DFT results

r2SCAN predicts that AgReO4 (I-4) has a mean electron effective mass of 1.55 electron masses.
DD-r²SCANH predicts that monoclinic PbBiO2F (P2_1/m, #11) (+1.5% uniaxial strain along [001], other dimensions held) has a calculated band gap of 4.04 eV.
HSEsol predicts that monoclinic Zr2RhGe (P2_1/m, #11) has a density of states within about 0.2 eV of the Fermi level of 0.555 states/eV per atom.
PBEsol predicts that monoclinic InAl2P2Sb (Cm, #8) (remark: doubtful: the gap is so narrow that the bands may be inverted) has a mean electron effective mass of 0.16 electron masses.
HSEsol gives Pt2Cu5Ni (I4/mmm) (+2% biaxial strain in the (100) plane) (remark: doubtful: the average over energy may be far from the value at the Fermi level itself, and can even change the other way) a density of states within about 0.2 eV of the Fermi level of 0.350 states/eV per atom.
PBEsol gives TaMo2Si2C5 (P3m1) a bulk modulus of 223 GPa.
MACE-MPA-0+D3(BJ) (machine-learned potential) predicts that monoclinic Ba2CuAgCd2S5 (Cm, #8) (+0.75% biaxial strain in the (001) plane) has a lowest optical phonon at the zone centre (negative if imaginary) of 41.37 cm⁻¹.
LDA predicts that tetragonal CsKRb2Mg4P4 (I4mm, #107) (+2% biaxial strain in the (100) plane) has an energy relative to the unstrained cell of 4.310 meV/atom and a mean in-plane stress, positive in tension of 1.276 GPa.
PBEsol gives hexagonal Ti6GaSn2 (P-62m, #189) a density of states within about 0.2 eV of the Fermi level of 0.828 states/eV per atom, a shear modulus (Hill average) of 58.56 GPa, a Young's modulus (Hill average) of 151.4 GPa, an elastic constant C11 of 205.6 GPa, an elastic constant C12 of 89.80 GPa and an elastic constant C13 of 92.89 GPa.
PBEsol gives tetragonal BaZnIn3 (I4mm, #107) a formation energy of -0.39 eV per atom.
PET-OMat-S (machine-learned potential) gives rhombohedral Sn4SiGe3 (R3m, #160) a formation energy of 0.10 eV per atom.
r²SCAN+SOC predicts that monoclinic Rb2NaInI2Cl2 (P2/m, #10) has a calculated band gap of 3.42 eV.
LDA gives monoclinic HfTaWMo (Pm, #6) a formation energy of 0.00 eV per atom.
LDA predicts that orthorhombic GaAlPSb (Pmm2, #25) (remark: without LO-TO splitting) has a highest zone-center phonon frequency of 405 cm⁻¹.
PBEsol predicts that monoclinic Na2Li2SnO4 (C2/m, #12) (-1.5% uniaxial strain along [100]) (remark: without LO-TO splitting) has a highest zone-center phonon frequency of 588 cm⁻¹.
PBEsol gives tetragonal Mg4HgO5 (I4/m, #87) a calculated band gap of 0.83 eV.
r2SCAN predicts that cubic BeTe (beryllium telluride) (F-43m, #216) (+4.5% shear strain between [110] and [001]) has a calculated band gap of 2.13 eV. Measurements on unstrained BeTe (F-43m) find a band gap of 2.8 eV (indirect).
TM gives tetragonal Rb2CdO2 (I4/mmm, #139) a hole mass (harmonic mean over directions) of 2.013 m_e.
LDA gives tetragonal CaFeMnP2 (I-4m2, #119) a density of states within about 0.2 eV of the Fermi level of 0.892 states/eV per atom.
HSE06 predicts that rhombohedral GeSbTe3 (R3m, #160) (-2.4% uniaxial strain along [1-100], other dimensions held) has a density of states within about 0.2 eV of the Fermi level of 0.451 states/eV per atom.
HSE06 gives tetragonal In2Al2PAs3 (P-4m2, #115) (+2% biaxial strain in the (110) plane) (remark: without LO-TO splitting) a highest zone-center phonon frequency of 374 cm⁻¹.
MS2 predicts that hexagonal InAl3Se4 (P6_3mc, #186) has a calculated band gap of 1.46 eV.
PET-MAD-S 1.6 (machine-learned potential) gives hexagonal KAuCl2 (P6_3/mmc, #194) a formation energy of -1.27 eV per atom.
rVV10 gives tetragonal Ag2WS4 (silver tetrathiotungstate) (I-42m, #121) a calculated band gap of 1.29 eV.
PBEsol gives antifluorite Rh2As a formation energy of -0.46 eV per atom.
HSE03 predicts that tetragonal Y4Ti4Pb3Ge (I4mm, #107) has a net magnetic moment of 0.22 μB per atom.
SCAN predicts that trigonal NaFeO6I (P312, #149) has a calculated band gap of 0.80 eV.
r2SCAN predicts that rhombohedral SrNiF6 (R-3m, #166) (-3% biaxial strain in the (11-20) plane) has an energy relative to the unstrained cell of 10.07 meV/atom and a mean in-plane stress, positive in tension of -4.849 GPa.
vdW-DF gives orthorhombic CoCuPd8 (Cmmm, #65) (at 3 GPa) a density of states within about 0.2 eV of the Fermi level of 1.544 states/eV per atom, a spin polarisation near the Fermi level of -40.30 % and a largest spin moment on one atom of 2.052 μB.
r2SCAN gives tetragonal TiPtNiZn (I-4m2, #119) (-2.25% uniaxial strain along [100]) a mean Fermi velocity of 1.838 10⁵ m/s, an energy relative to the unstrained cell of 1.475 meV/atom and a uniaxial stress, positive in tension of -1.622 GPa.
rSCAN predicts that Ga2AlNP2 (Imm2) has a calculated smallest direct gap of 0.790 eV.
PBEsol predicts that tetragonal Hf2RhCu3 (P4mm, #99) (at 16 GPa) (remark: without LO-TO splitting) has a highest zone-center phonon frequency of 236 cm⁻¹.